First-principles data

## AgCuNiAl (F-43m), aluminum-site germanium (Ge(Al)), 1 out of 8
GGA-PBE results
lattice constant a: 6.023 Å
mean distance from the doped site to its 8 nearest neighbours: 2.588 Å
change in volume per atom: 0.388 %

## SnSi7Ge8 (Pm)
GGA-PBEsol results
lattice constant a: 6.865 Å
lattice constant b: 3.968 Å
lattice constant c: 13.15 Å

## ordered Zr0.5Ti0.5SnS4 (P3m1)
PBE+D3(BJ) results
lattice constant a: 3.590 Å
lattice constant c: 22.80 Å

## GaSe (P63/mmc)
GGA-PBE results
lattice constant a: 3.832 Å
lattice constant c: 6.765 Å
density: 5.740 g/cm³
mean distance to the nearest neighbour: 2.785 Å
shortest distance between two atoms: 2.785 Å
expt.: GaSe (hexagonal, layered): density = 5.03 g/cm³

## Mo3VS2Te6 (Pmm2), tellurium-site bismuth (Bi(Te)) (next to 2 Mo and 1 V), doped with 8.33% bismuth
rev-vdW-DF2 results
lattice constant a: 3.420 Å
lattice constant b: 14.03 Å
lattice constant c: 5.893 Å
mean distance from the doped site to its 3 nearest neighbours: 2.888 Å
change in volume per atom: 0.337 %

## AuAlS3 (Cc)
GGA-PBEsol results
lattice constant a: 5.464 Å
lattice constant b: 11.26 Å
lattice constant c: 6.774 Å
density: 5.476 g/cm³
mean distance to the nearest neighbour: 2.354 Å
β of the conventional cell: 111.3 °

## NaAgH2O2 (C2)
GGA-PBE results
lattice constant a: 6.532 Å
lattice constant b: 6.532 Å
lattice constant c: 3.260 Å
density: 3.937 g/cm³
mean distance to the nearest neighbour: 1.455 Å
mean distance from Ag to its 14 nearest neighbours: 2.766 Å

## LiAgCo2O4 (C2/m)
GGA-PBEsol results
lattice constant a: 10.72 Å
lattice constant b: 2.855 Å
lattice constant c: 4.970 Å
density: 6.592 g/cm³
mean distance to the nearest neighbour: 1.995 Å
β of the conventional cell: 100.9 °

## Sn2SSe (R-3m)
GGA-PBE results
lattice constant a: 4.205 Å
lattice constant c: 20.56 Å
density: 5.513 g/cm³
mean distance to the nearest neighbour: 2.952 Å
shortest distance between two atoms: 2.932 Å

## MoSiC2 (P6_3mc), carbon-site nitrogen (N(C)) (next to 3 Mo and 1 Si), 1 out of 16
r²SCAN results
lattice constant a: 3.097 Å
lattice constant c: 11.14 Å
mean distance from the doped site to its 4 nearest neighbours: 1.995 Å
change in volume per atom: -0.623 %

## tausonite (SrTiO3), oxygen-site nitrogen (N(O)), 1 out of 24
GGA-PBEsol results
lattice constant a: 3.899 Å
mean distance from the doped site to its 2 nearest neighbours: 1.953 Å
change in volume per atom: 0.511 %

## IrPd2 (P-3m1)
GGA-PBE results
lattice constant a: 2.766 Å
lattice constant c: 6.763 Å